{"compound": "TaFeNiIr", "space_group": "#47", "method": "DFT (r2SCAN)", "optical dielectric constant (real part, 633 nm)": 21, "ε2 at 633 nm": 39}
{"compound": "Y3Mg3RhCuAu", "space_group": "#174", "method": "DFT (r2SCAN)", "reflectance at 450 nm [%]": 54, "reflectance at 550 nm [%]": 58, "reflectance at 633 nm [%]": 63, "reflectance at 650 nm [%]": 62}
{"compound": "Ti4AgGaC2", "space_group": "P63/mmc", "method": "DFT (r2SCAN)", "normalized volume derivative of the magnetic moment, (V/M)(dM/dV)": 2.81, "K [GPa]": 140}
{"compound": "ScZrZn", "space_group": "I4mm", "method": "DFT (r2SCAN)", "bare plasma frequency ωpl [eV]": 2.94, "r.m.s. Fermi speed [×10⁵ m/s]": 2.30, "ρ0 × λ [×10⁻¹⁶ Ω m²]": 14.9, "plasma frequency along the direction where it is lowest [eV]": 2.00, "Drude plasma energy (maximum over directions) [eV]": 3.32, "ρλ along the most favorable axis [×10⁻¹⁶ Ω m²]": 11.9}
{"compound": "SrBiCoRuO6", "space_group": "#7", "method": "r2SCAN+U", "mean Bader atomic volume of strontium [Å3]": 15.6, "mean Bader atomic volume of bismuth [Å3]": 17.7, "mean Bader atomic volume of cobalt [Å3]": 8.8, "mean Bader atomic volume of ruthenium [Å3]": 9.8, "mean Bader atomic volume of oxygen [Å3]": 12.0}
{"compound": "Cs5PuO6", "space_group": "#12", "method": "r2SCAN shifted to the HSE06 gap", "direct-transition absorption onset at α = 1 × 10⁴ cm⁻¹ [eV]": 3.49, "calculated excess of the optical onset over the energy gap [eV]": 0.09, "direct-transition absorption onset at α = 10 × 10⁴ cm⁻¹ [eV]": 3.59, "coefficient of direct absorption for 589 nm light [per μm]": 0.00, "η_max of an ideal 0.5 μm thick solar cell (direct transitions only) [%]": 1.3}
{"compound": "V2MoCr", "space_group": "R-3m", "method": "DFT (r2SCAN)", "second-order elastic constant C11 [GPa]": 281, "second-order elastic constant C12 [GPa]": 108, "second-order elastic constant C13 [GPa]": 102, "second-order elastic constant C33 [GPa]": 177, "second-order elastic constant C44 [GPa]": 102, "second-order elastic constant C14 [GPa]": -14.7}
{"compound": "Y4Ga5Ge2", "space_group": "P2/m", "method": "DFT (r2SCAN)", "second-order elastic constant C44 [GPa]": 65.6, "second-order elastic constant C55 [GPa]": 24.1, "second-order elastic constant C66 [GPa]": 62.4, "second-order elastic constant C15 [GPa]": -8.5, "second-order elastic constant C25 [GPa]": 5.3, "second-order elastic constant C35 [GPa]": 1.9}
{"compound": "V4Al41", "space_group": "#216", "method": "DFT (r2SCAN)", "L* value": 87, "CIE a*": 1, "b* coordinate in CIELAB colour space": -2, "C*ab": 3}
{"compound": "CdAl4As4S", "space_group": "#160", "method": "DFT (r2SCAN)", "splitting of the top two valence bands [eV]": 0.00}
{"compound": "C14H13NO3S", "space_group": "#2", "method": "r2SCAN+rVV10", "volume per atom [Å³/atom]": 9.2}
{"compound": "La6PdSn2", "space_group": "P-62m", "method": "DFT (r2SCAN)", "mean Bader charge on lanthanum atoms [e]": 0.96, "mean Bader charge on palladium atoms [e]": -1.99, "mean Bader charge on tin atoms [e]": -1.88}
{"compound": "Re2OBr8", "space_group": "#2", "method": "r2SCAN+rVV10", "minimum Re–O interatomic distance [Å]": 1.82, "minimum Re–Br interatomic distance [Å]": 2.43}
{"compound": "Nb2AlC MAX phase", "space_group": "P63/mmc", "method": "DFT (r2SCAN)", "mean Bader atomic volume of niobium [Å3]": 14.6, "mean Bader atomic volume of aluminum [Å3]": 18.0, "mean Bader atomic volume of carbon [Å3]": 11.0}
{"compound": "ZrRuB4", "space_group": "#55", "method": "DFT (r2SCAN)", "L* value": 77, "CIE a*": -4, "b* coordinate in CIELAB colour space": 6, "C*ab": 7}
{"compound": "CsKMgF4", "space_group": "#107", "method": "DFT (r2SCAN)", "minimum Mg–F interatomic distance [Å]": 1.98, "minimum K–F interatomic distance [Å]": 2.71, "minimum Cs–F interatomic distance [Å]": 2.90}